BaMg3 (Fm-3m), (110) surface, 22.0 Å film / r²SCAN / mean distance to the closest neighbouring atom: 3.291 Å / slab thickness d between the centres of the outermost atoms: 20.83 Å / minimum nearest-neighbour distance: 3.069 Å
Heusler MnRu2Sn, (110) face, film thickness 4.3 Å / r²SCAN (remark: not the ground state; doubtful) / mean distance to the closest neighbouring atom: 2.623 Å / slab thickness d between the centres of the outermost atoms: 3.039 Å / minimum nearest-neighbour distance: 2.571 Å